First-principles data

Formula  Space group  System  Theory  Result
MgPb2Se3  P-3m1, #164  bromine at the selenium position (site 3 of 4), 1 out of 18  r²SCAN  lattice constant a 4.149 Å; lattice constant c 21.41 Å; mean distance from the doped site to its 6 nearest neighbours 3.225 Å; change in volume per atom 0.547 %
BaZnAl3  I4mm, #107  tin at the aluminum position (5-fold site), 1 out of 15  r²SCAN  lattice constant a 4.480 Å; lattice constant c 11.47 Å; mean distance from the doped site to its 5 nearest neighbours 2.842 Å; change in volume per atom 1.325 %
Zr4NbZn3  P4/mmm, #123  sodium at the zirconium position (next to 4 Nb, 4 Zn and 6 Zr), doped with 6.25% sodium  PBEsol  lattice constant a 3.362 Å; lattice constant c 13.03 Å; mean distance from the doped site to its 14 nearest neighbours 3.113 Å; change in volume per atom 0.341 %
Ga2AlN2As  Imm2, #44  indium at the aluminum position, 1 out of 5  r²SCAN  lattice constant a 3.479 Å; lattice constant b 3.472 Å; lattice constant c 14.54 Å; mean distance from the doped site to its 2 nearest neighbours 2.239 Å; change in volume per atom 2.070 %